Simulation summary

hafnium disulphide (space group Fm-3m) by r2SCAN meta-GGA -> cell volume per atom 19.9 Å³ per atom